DFT results

r2SCAN+rVV10 run on K2ScSbTe3S (Pm) (remark: doubtful: it includes the strain energy of another functional's geometry) finished: energy of mixing ΔE_mix (reference states: K2ScSbTe4 and K2ScSbS4, both in space group P2/m) = 28.32 meV per atom